[HSE06 hybrid DFT] near-interface V_Ga for SiO₂ on polar-face GaN, GaN (0001) Ga-face against SiO₂, interface 1, 0.6 Å into GaN, site bonded to 3 N + 1 O (remark: one site in one model; one charge is only metastable; includes a wider rearrangement of the stack; not converged with the cell's size; this method missed its lab check): +4/+3 CTL relative to the GaN VBM = -0.22 eV, distance below the GaN CBM of the Fermi level at which charge states +4 and +3 have equal formation energy = 3.43 eV, (+4/+3) charge transition level above the VBM of amorphous SiO₂ = 0.82 eV, Ec − E(+4/+3), amorphous SiO₂ = 6.65 eV